compound; system; functional; remark; isotropic ⁶⁹Ga hyperfine coupling a [MHz]; axial ⁶⁹Ga hyperfine coupling b (A∥ = a + 2b) [MHz]
wurtzite GaN; N vacancy (V_N), charge +2, spin 1/2, about C3v symmetry, nucleus: Ga with 4 N at 1.93 to 1.98 Å, 3.05 Å from the atom with the most spin, mean of 6 alike; PBEsol on HSE06 geometries; "this charge is never the stable one; rough, as it's sensitive to the k-mesh; the isotropic part lacks core polarization"; 27.4; 1.47